| Crystal | Space group | Case | Functional | Remark | Result |
|---|---|---|---|---|---|
| (110)-oriented LaYGa₂ surface | P4/mmm | 5.1 Å film | r²SCAN | - | density of states within about 0.2 eV of the Fermi level 0.781 states/eV per atom |
| Ti₆Pb₂O | P-3m1 | - | HSE | - | density of states within about 0.2 eV of the Fermi level 0.546 states/eV per atom |
| (001)-oriented Ru₄Ni surface | Immm | 13.1 Å film | LDA | - | density of states within about 0.2 eV of the Fermi level 1.138 states/eV per atom |
| Co4AgSe8 | F-43m | (001) surface, 5.0 Å film | HSE12 | doubtful: the cells may be in different spin or electronic states, so their differences needn't come from the stated change | density of states within about 0.2 eV of the Fermi level 0.351 states/eV per atom |
| Ir2CoAl4 | R-3m | - | GGA-PBEsol | - | density of states within about 0.2 eV of the Fermi level 0.539 states/eV per atom; shear modulus (Hill average) 75.57 GPa; Young's modulus (Hill average) 199.3 GPa; elastic constant C11 305.5 GPa; elastic constant C12 133.6 GPa; elastic constant C13 124.1 GPa |
| (001)-oriented EuPtGe surface | P2₁3 | 12.9 Å film | HSE | - | density of states within about 0.2 eV of the Fermi level 0.374 states/eV per atom; spin polarisation near the Fermi level 9.09 %; largest spin moment on one atom 6.969 μB |
| (010)-oriented VCr₅ surface | Cmmm | 6.0 Å film | r2SCAN+rVV10 | - | density of states within about 0.2 eV of the Fermi level 1.125 states/eV per atom |
| (100)-oriented Ca₂Ag₃In₂ surface | C2/m | 10.2 Å film | r²SCAN | - | density of states within about 0.2 eV of the Fermi level 0.563 states/eV per atom |
| (10-10)-oriented Mg₃Y₃IrPt₂ surface | P-62m | 18.9 Å film | r2SCAN+D3(BJ) | - | density of states within about 0.2 eV of the Fermi level 0.657 states/eV per atom |
| (110)-oriented CoNi₂Zn surface | P4/mmm | 5.3 Å film | r²SCAN | - | density of states within about 0.2 eV of the Fermi level 0.791 states/eV per atom; spin polarisation near the Fermi level -63.60 %; largest spin moment on one atom 2.136 μB |
| LaPtPdGa₂ | P4/nmm | - | HSE12s | - | density of states within about 0.2 eV of the Fermi level 0.588 states/eV per atom |
| Sc2Rh6B | Fm-3m | - | GGA-PBEsol | - | density of states within about 0.2 eV of the Fermi level 0.605 states/eV per atom; shear modulus (Hill average) 103.5 GPa; Young's modulus (Hill average) 268.5 GPa; elastic constant C11 339.9 GPa; elastic constant C12 161.0 GPa; elastic constant C44 114.1 GPa |